formula, functional, remark, bond dissociation energy at 0 K [eV]
vapor-phase Ni(CO)3(NH3) splitting into neutral Ni(CO)2(NH3) and CO fragments, r2SCAN-D4//ωB97X-D3(BJ), not checked against measurements, 1.39
gas-phase dissociation Zn(allyl)2 → Zn(allyl) + allyl, ωB97M-V//ωB97X-D3(BJ), not checked against measurements, 2.35
gas-phase dissociation SnH3Me → SnH3 + CH3, CCSD(T)//ωB97X-D3(BJ), not checked against measurements, 2.93
vapor-phase ReO3(NH2) splitting into neutral ReO3 and NH2 fragments, CCSD(T)//ωB97X-D3(BJ), not checked against measurements; some of this molecule's thresholds have a large triples correction, 3.94